A surface Ir atom (bonded to 9 Ir, and to S of the adsorbate; 0.1 Å above the adsorbate-free surface's top heavy atom) beside intact adsorbed MeSH on bare Ir(111) slab (surface concentration Γ = 0.98 nm⁻²) was studied in RPBE ΔSCF on r²SCAN+rVV10 geometries (remark: its lab check passed, but had no case like this), where its binding energy Eb of the iridium 4f7/2 level with respect to the Fermi energy after calibration to one experimental line equals 60.69 eV and its Ir 4f7/2 BE shift from the substrate signal equals -0.12 eV.